First-principles data

When AgIn [P4/mmm] (+2.4% biaxial strain in the (001) plane) is calculated with DFT (PBE) (remark: without LO-TO splitting), the highest zone-center phonon frequency is 121 cm⁻¹.
When W8CoNiSi2 [P422] is calculated with DFT (PBEsol), the lattice constant a is 5.906 Å, the lattice constant c is 4.834 Å, the density is 16.20 g/cm³, the mean distance to the nearest neighbour is 2.480 Å, the shortest distance from Co to its first shell of neighbours is 2.417 Å and the longest distance from Co to its first shell of neighbours is 2.511 Å.
We ran PBE+U on Sr4IrNiO8 [Cmmm] and found that its formation energy is -2.39 eV per atom.
We ran DFT-LDA on Cd3B2Pb3C2 [P-6m2] (on the lattice of Cd3B2Ge3C2) and found that its density of states within about 0.2 eV of the Fermi level is 0.302 states/eV per atom.
We ran DFT (PBE) on beta-silver telluride (+1.5% shear strain between [010] and [100]) (remark: doubtful) and found that its density of states within about 0.4 eV of the Fermi level is 0.079 states/eV per atom.
We ran DFT-LDA on LiI [Fm-3m] (-3% biaxial strain in the (001) plane) and found that its lowest optical phonon at the zone centre (negative if imaginary) is 113.0 cm⁻¹, its mean electronic relative permittivity is 4.623, its long-wavelength refractive index (mean over directions) is 2.150 and its birefringence (extraordinary less ordinary index) is 0.014. When unstrained LiI (Fm-3m) is measured, the electronic permittivity is 3.8. When unstrained LiI (NaCl type, Fm-3m) is measured, the refractive index is 1.955 (at 589 nm, 291 K).
When InB2N3 [Cmcm] is calculated with r²SCAN+rVV10, the mean electron effective mass is 0.49 electron masses.
We ran PET-OMAD-S (machine-learned potential) on Li2TiWO6 [R3] (-1.5% uniaxial strain along [0001]) and found that its energy relative to the unstrained cell is 1.404 meV/atom and its uniaxial stress, positive in tension is -3.018 GPa.
When Ca2SbCl [P3m1] is calculated with DFT (PBEsol), the lattice constant a is 4.578 Å, the lattice constant c is 7.298 Å, the density is 2.976 g/cm³ and the mean distance to the nearest neighbour is 2.869 Å.
When Al2AsPO8 [P222] is calculated with DFT-LDA, the mean electron effective mass is 0.69 electron masses.
When In2GaAlO6 [R3] (+1% uniaxial strain along [0001]) is calculated with mBJ, the mean electron effective mass is 0.33 electron masses.
When Cs3ZnBr5 [I4/mcm] (-4.5% biaxial strain in the (001) plane) is calculated with DFT-LDA (remark: doubtful), the hole mass (harmonic mean over directions) is 2.250 m_e.
When Na2SO [P31m] is calculated with DFT (PBE), the formation energy is -1.02 eV per atom.
We ran PBE+SOC on a sheet of titanium ditelluride and found that its density of states within about 0.2 eV of the Fermi level is 0.481 states/eV per atom and its mean in-plane Young's modulus of the sheet is 43.07 N/m.
We ran DFT (PBEsol) on Cs3Rb5O4 [R3m] and found that its volume is 32.4 Å³ per atom.
We ran PW91 on Si6Ge5Sn [P3m1] (remark: doubtful: it includes the strain energy of another functional's geometry) and found that its formation energy is 0.08 eV per atom.